First-principles data

r2SCAN+rVV10 run on AlTaZr4 (Amm2) (remark: doubtful: the cell and its end members may not have kept one structure) finished: ΔH_mix relative to Ta5Al (Cmmm) and Zr5Al (Cmmm) = 57.31 meV atom⁻¹